{"compound": "Cl-terminated Si(001)-(2×1)", "system": "reaction SiH4(g) + Cl* → SiH3* + HCl(g) (exchange with a surface group; the two bonds swap partners) at a surface Si atom, 2.36 nm² cell", "method": "rev-vdW-DF2//r²SCAN+rVV10", "remark": "not checked against measurements", "energy of adsorption before reaction, with negative values for bound states [eV]": -0.11}
{"compound": "SiO₂(101) surface (α-cristobalite) bearing 4.9 OH/nm² as single silanols", "system": "reaction O-Si(nPr)Cl2* + H2O → O-SiCl2(OH)* + C3H8 (co-reactant's ligand exchange; following O-H* + Si(nPr)Cl3 → O-Si(nPr)Cl2* + HCl; the grafted Si is bonded to one O of the surface), 1.63 nm² cell", "method": "ωB97M-V//r²SCAN+rVV10 with a CCSD(T) cluster correction", "remark": "not checked against measurements", "energy of adsorption before reaction, with negative values for bound states [eV]": -0.67, "ΔE_rxn from the separated reactants to the separated products [eV]": -0.92, "energy of reaction from isolated reactants to adsorbed products, before any product desorbs [eV]": -1.20, "desorption energy of the gas-phase product [eV]": 0.28}
{"compound": "β-phase Si₃N₄ (0001) surface functionalized with chlorine at 6.0 atoms/nm² and NH at 6.0 groups/nm²", "system": "etch step (*N)2(*NH)SiCl + HF(g) → (*N)2(*NH)SiF + HCl(g) (HF replacing Cl), 1.50 nm² cell", "method": "HSE06-D3(BJ)//r²SCAN+rVV10", "remark": "not checked against measurements", "energy change on adsorption of the intact reactant (negative if bound) [eV]": -0.17, "ΔE (separated reactants → separated products) [eV]": -0.46, "ΔE_rxn from isolated reactants to adsorbed products (before desorption) [eV]": -0.70, "desorption energy E_des of the volatile product [eV]": 0.24}
{"compound": "adsorbate-free amorphous Al₂O₃", "system": "etch step HF(g) → F (on 1 Al) + H (on 1 O) (HF splitting its H-F bond, starting over Al and O), 1.11 nm² cell", "method": "HSE06-D3(BJ)//r²SCAN+rVV10", "remark": "not checked against measurements; one patch of a glass that a learned potential made", "energy of adsorption before the reaction step (negative if bound) [eV]": -0.84, "reaction energy ΔE_r from the isolated reactants to the product [eV]": -2.52}
{"compound": "bare AlN(10-10)", "system": "etch step *NH + HBr(g) → Br (on 1 Al) + *NH-H (HBr splitting its H-Br bond; once the site has reacted with 1 HBr), 0.93 nm² cell", "method": "r²SCAN+rVV10", "remark": "not checked against measurements", "energy change on adsorption of the intact reactant (negative if bound) [eV]": -0.71, "energy of the product state with respect to the non-interacting reactants [eV]": -2.31}
{"compound": "bare p(2×2) reconstruction of Ge(100), dimers buckled", "system": "reaction Hf(NEtMe)4 → Hf(NEtMe)3* + NEtMe* (dissociative adsorption), 1.28 nm² cell", "method": "rev-vdW-DF2//r²SCAN+rVV10", "remark": "not checked against measurements", "energy of adsorption before reaction, with negative values for bound states [eV]": -2.10, "overall reaction energy, from the separated reactants to the product [eV]": -1.64, "energy of reaction from isolated reactants to product, at the best site identified [eV]": -2.13}
{"compound": "HfF₄ in amorphous form", "system": "ligand transfer F* + Si(CH3)4 → CH3* + SiF(CH3)3, which hands CH3 to a top Hf atom (originally bonded to 6 F), 1.39 nm² cell", "method": "HSE06-D3(BJ)//r²SCAN+rVV10", "remark": "not checked against measurements; one site of one small amorphous model", "energy of adsorption before the reaction step (negative if bound) [eV]": -0.54, "ΔE_rxn (separated reactants → separated products) [eV]": 0.66, "energy of reaction from the isolated reactants to the adsorbed products, without desorption [eV]": -0.29, "desorption energy of the volatile product [eV]": 0.96}
{"compound": "Si₀.₅Ge₀.₅(100)-(2×1):Cl (one Cl per dimer atom)", "system": "etch step (*Ge)2SiCl2 + HCl(g) → (*Ge)SiCl3 + *GeH (HCl breaking the Si-Ge back bond; once the site has reacted with 1 HCl), at the Si that starts bonded to Cl at 2.05, Cl at 2.07, Ge at 2.40 and Ge at 2.41 Å, whose 2.41 Å bond breaks, 1.22 nm² cell", "method": "HSE06-D3(BJ)//r²SCAN+rVV10 with a ωB97M-V cluster correction", "remark": "not checked against measurements; includes the strain of a crowded layer; one random arrangement of the alloy", "energy change on adsorption of the intact reactant (negative if bound) [eV]": -0.17}
{"compound": "4H-SiC(000-1) with single-bilayer steps and hydrogen passivation everywhere but the reaction site", "system": "reaction SiH2(g) → SiH2* (addition to dangling bonds; the Si atom bridges the two sites) at two neighbouring atoms of a step's edge (bare Si and bare Si), 2.62 nm² cell", "method": "RPBE//r²SCAN+rVV10", "remark": "not checked against measurements; a structure isn't fully relaxed; its electronic state is in doubt; one of the step's bonds has already formed", "energy of adsorption before reaction, with negative values for bound states [eV]": -2.08}
{"compound": "H-terminated Si(001)-(2×1) apart from the reaction site, with one As atom in the nearest equivalent top-layer site not bonded to the reaction site", "system": "reaction SiH2Cl2(g) → SiH2Cl* + Cl* (dissociative adsorption) at the two atoms of one dimer (bare Si and bare Si), no H on As, 2.36 nm² cell", "method": "rev-vdW-DF2//r²SCAN+rVV10", "remark": "not checked against measurements", "energy of adsorption before reaction, with negative values for bound states [eV]": -0.42, "overall reaction energy, from the separated reactants to the product [eV]": -2.26}
{"compound": "fluorinated monoclinic ZrO₂(-111) surface at a F coverage of 18.0 nm⁻²", "system": "ligand transfer F* + SiCl4 → Cl* + SiFCl3, which hands Cl to a top Zr atom (originally bonded to 5 F and 3 O), 1.33 nm² cell", "method": "r²SCAN+rVV10", "remark": "not checked against measurements; the starting site has a lower form; the surface is metastable, as it has a lower form", "energy of adsorption before the reaction step (negative if bound) [eV]": -0.45, "ΔE_rxn (separated reactants → separated products) [eV]": -0.14, "energy of reaction from the isolated reactants to the adsorbed products, without desorption [eV]": -0.07}
{"compound": "hydroxylated monoclinic HfO2(001), with 7.6 bridging OH per nm²", "system": "reaction O-H* + InMe3 → O-InMe2* + CH4 (first ligand exchange), 1.06 nm² cell", "method": "rev-vdW-DF2//r²SCAN+rVV10", "remark": "not checked against measurements", "energy change on reactant adsorption (adsorbed minus separated) [eV]": -0.96, "ΔE_rxn (separated reactants → separated products) [eV]": -1.93, "E(adsorbed products before desorption) − E(separated reactants) [eV]": -2.13, "E_des of the gas-phase product [eV]": 0.21}
{"compound": "monolayer MoS2, with one top S in 16 missing", "system": "etch step HF(g) → F (on 1 Mo) + H (on 2 Mo) (HF splitting its H-F bond, starting over Mo and S), 1.40 nm² cell", "method": "RPBE//r²SCAN+rVV10", "remark": "not checked against measurements", "energy change on adsorption of the intact reactant (negative if bound) [eV]": 0.03, "energy of the product state with respect to the non-interacting reactants [eV]": 0.61}
{"compound": "bare InP(110)", "system": "reaction H2S(g) → SH* + H* (dissociative adsorption; SH goes to the In atom and H to the P atom) at two top atoms that surface each other across a trough (bare In and bare P), 1.47 nm² cell", "method": "rev-vdW-DF2//r²SCAN+rVV10", "remark": "not checked against measurements", "energy change on reactant adsorption (adsorbed minus separated) [eV]": -0.81, "ΔE from reactants at infinite separation to product [eV]": -0.85}
{"compound": "clean Ge(001)-2×1", "system": "reaction PH3(g) → PH2* + H* (dissociative adsorption; PH2 goes to the Ge atom and H to the Sn atom) at neighbouring atoms of two dimers in one row (bare Ge and bare Sn), 2.56 nm² cell", "method": "HSE06-D3(BJ)//r²SCAN+rVV10", "remark": "not checked against measurements", "energy of adsorption before reaction, with negative values for bound states [eV]": -1.12, "overall reaction energy, from the separated reactants to the product [eV]": -0.98}
{"compound": "hydroxylated MgO(111), with 13.1 bridging OH per nm²", "system": "reaction O-H* + InMe3 → O-InMe2* + CH4 (first ligand exchange), 0.91 nm² cell", "method": "r²SCAN+rVV10", "remark": "not checked against measurements", "energy change on reactant adsorption (adsorbed minus separated) [eV]": -1.16, "ΔE_rxn (separated reactants → separated products) [eV]": -1.45, "E(adsorbed products before desorption) − E(separated reactants) [eV]": -1.64, "E_des of the gas-phase product [eV]": 0.19}